formula; symmetry; system; functional; remark; result
MnP-type nickel monosilicide; Pnma, no. 62; (001) face, 13.8 Å slab; DFT-LDA; -; electronic density of states near the Fermi level (within about 0.2 eV) 0.408 states/eV per atom
VMnRuZn; F-43m, no. 216; -; PBEsol+DMFT; -; "largest persistent d-electron local moment in the paramagnet 2.454 μB; highest instantaneous on-site magnetic moment of the d electrons 2.965 μB"
NaLaTi2O6; R3; neutral Ti vacancy (site 1 of 2), 40-atom cell, from the pure elements; DFT-LDA; doubtful: it includes the strain energy of another functional's geometry; formation enthalpy 15.97 eV
InGaSeTe; P6_3mc, no. 186; -; HISS+SOC; -; theoretical E_gap 1.56 eV
LiScIrSb; F-43m, no. 216; -; GGA-PBEsol; without LO-TO splitting; top zone-centre optical mode 372 cm⁻¹
PtAu8; I4/mmm, no. 139; -; EAM (force field); -; bulk elastic modulus 166 GPa
K3BP2; C2/c, no. 15; -; HSEsol; -; "theoretical largest gap near EF 2.381 eV; theoretical HOMO-LUMO gap 2.381 eV"
Ge2ZrF8; C2/m; -; HSE06+BSE; -; "exciton binding energy (lowest direct state) 1.185 eV; lowest dipole-allowed exciton energy 4.680 eV; RI at 589 nm (incl. excitons) 1.831"